Computed values

crystal	symmetry	functional	result
triclinic C8H9NO5S	P-1, #2	r²SCAN+rVV10	Bader partial charge averaged over C sites 0.53 e; Bader partial charge averaged over H sites 0.34 e; Bader partial charge averaged over O sites -1.24 e; Bader partial charge averaged over N sites -1.34 e; Bader partial charge averaged over S sites 0.26 e
Sn2P2O7	P-1	r²SCAN+rVV10	d_NN(P–O) 1.51 angstrom; d_NN(Sn–O) 2.11 angstrom
tetragonal La2Pt3Ga4Sn	P-4m2, #115	DFT (r2SCAN)	density ρ 10.3 g/cm^3
orthorhombic CaAu2Al	Pnma, #62	DFT (r2SCAN)	CIELAB lightness L* 81; color coordinate a* 1; b* coordinate in CIELAB colour space 0.00; CIE 1976 a,b chroma 1